| Formula | Symmetry | Functional | Remark | Highest phonon wavenumber at q = 0 (without LO–TO splitting) [cm⁻¹] |
|---|---|---|---|---|
| MgPt₆Sn | #123 | HSE06 hybrid DFT | without LO-TO splitting | 292 |
| LaNi₂Ag₃ | #191 | DFT (PBEsol) | without LO-TO splitting | 270 |